Simulation summary

Calculations on the reaction Ni(tmeda)Cl2* → Ni(tmeda)Cl* + Cl* on Al/Ni-terminated NiAl(110) precovered with 3.0 CH3CH(CH2)CH3 per nm² (1.64 nm² cell, tmeda: tetramethylethylenediamine) with rev-vdW-DF2 (remark: this method missed its lab check on clean surfaces' barriers; the barrier may be far too high, as the path may not begin at the reactant's lowest pose; any barrier to entering the layer is left out) yield an apparent activation energy relative to the gas-phase reactant of -0.80 eV.
Calculations on the aqueous conversion of [TaO(C5H7O2)2(OH)] (distorted octahedral, singlet, ligand bound by 4 carbonyl O) to [TaO(C5H7O2)(C5H8O2)(OH)2] (octahedral, singlet, ligand bound by 3 carbonyl O, protonated at carbonyl O) (balanced by liquid water; ligand, in any protonation state: acetylacetonate) with PBE0-D3(BJ)/SMD//B3LYP-D4 with no outer waters (remark: not checked against measurements) yield a standard Gibbs free energy change at 25 °C of 27.2 kJ mol⁻¹.
Calculations on HF₂⁻-induced cleavage of the Si-C bond of Si(OH)₃-C₆H₅ in water (cluster model of an as-deposited or plasma-treated low-k film) (3 additional explicit water molecules, 1 M etchant, associative mechanism) with ωB97M-V/C-PCM//B3LYP-D4 (remark: this method missed its lab check; the change with temperature is unreliable) yield a log10 of the reaction rate per bond in 1/s from the Eyring equation at 80 °C with 1 M etchant of -7.5.
With r²SCAN, we obtain for a free-standing (101) slab, 0.75 nm thick, of W₂N (ditungsten nitride) (I4₁/amd) (T = 300 K, J ∥ [11̄1̄], thickness 12 atomic layers, W outermost on both faces, cuts 0.94 Å above the N/W layer beneath) (remark: not checked against measurements; magnetic here, unlike the bulk, perhaps spuriously; functionals differ widely on its moments; another spin state competes) a ballistic conductance per unit width of 4.28 G₀/nm, a ballistic conductance per unit area of 0.440 ×10¹⁵ S/m², a per-area ballistic conductance ratio (G/A)/(G/A)_bulk of 0.539, a ratio of electrical conductivity to that of the bulk for a common constant relaxation time of 0.331 and a majority-spin fraction of the ballistic conductance of 49 %.
Calculations on the MoO(OH)₂Cl₂ + H₂O → MoO(OH)₃Cl + HCl protolysis transition state in the gas phase (singlet PES) with ωB97X-D3(BJ) yield an imaginary frequency ν‡ (absolute value) of 467 cm⁻¹ and a q_Hirshfeld (first reactant fragment) of 0.03 e.
Calculations on the band of the antisymmetric deformation of CH3 bonded to N (the higher in wavenumber of 2 such; one mode per cell) at the reacting site before the step O-Hf(NEtMe)(OH)2* + H2O → O-Hf(OH)3* + HNEtMe (earlier: Hf(NEtMe)4 binds at O-H and loses NEtMe as HNEtMe, then H2O replaces the grafted group's NEtMe with OH, releasing HNEtMe (twice)) on α-cristobalite SiO₂(101) slab bearing 4.9 single silanols (≡Si-OH) per square nanometer of surface (cell area 1.6 nm²) with GGA-PBEsol (remark: not checked against measurements) yield an integrated IR absorption intensity per cell, polarised along the surface normal of 7.3 km/mol.
Calculations on the reaction CH3NH* → CH3* + NH* on Al/Cu-terminated η2-CuAl(001) (axes b < c < a) with harmonic transition-state theory on optB88-vdW//rev-vdW-DF2 (remark: the same calculation in rev-vdW-DF2 missed its lab check on barriers) yield a log10(kf/s⁻¹) at 200 °C of -8.0, a log10(kf/s⁻¹) at 300 °C of -4.1, a log10(kf/s⁻¹) at 400 °C of -1.4 and a log10(k_rev/s⁻¹) at 300 °C, per site at unit coverages of -7.9.
With GGA-PBEsol, we obtain for the band of the symmetric Zn-F stretch of F bonded to two Zn (4 modes per cell) on fluorinated wurtzite ZnO(10-10), with 11.9 F per nm² (1.3 nm² cell) (remark: not checked against measurements; rough, from few k-points) an integrated IR absorption intensity per cell, summed over both in-plane polarisations of 96 km/mol.